formula & space group & case & method & remark & result \\
\hline
CaIn2S4 & Cccm & N on S's site, site 8l at 0.21 0.93 0 & r²SCAN with HSE06 band edges & further charges may be stable & no-phonon line energy for electron trapping by the defect in charge state 0 1.88 eV; relaxation energy for electron capture in charge state 0 1.09 eV; mean phonon energy of the q → q − 1 electron-capture transition with q = 0 20 meV; Huang–Rhys factor (lower bound) for electron capture in the 0 charge state 53.1; classical CC-diagram barrier to nonradiative electron trapping by a defect of charge 0 0.14 eV; PL peak position for radiative electron capture by the 0 charge state 0.79 eV \\
(0001) Ca₃ScAl₈ surface & R3m & top layer 3 Al, then Ca & r2SCAN & - & work function φ 4.50 eV \\
(111) CsCl-type thorium monotelluride surface & - & top layer half a layer of Th, then Te & r²SCAN+rVV10 & - & specific surface energy 1.31 J/m^2 \\
Ag₂TiF₆ (silver hexafluorotitanate) & P4₂/mnm & fluorine vacancy (V_F), Wyckoff position 4f (0.25, 0.25, 0) & r²SCAN with HSE06 band edges & - & zero-phonon energy for hole capture at a centre of charge 0 3.02 eV; structural relaxation energy after a defect of charge 0 captures a hole 1.46 eV; average vibrational quantum for hole capture by a center of charge 0 36 meV; ΔE_b (classical, nonradiative hole capture, q = 0) 0.42 eV; emission peak energy for radiative hole capture in charge state 0 1.56 eV; spectral width of the emission at T = 300 K (h⁺ capture, initial q = 0) 0.70 eV \\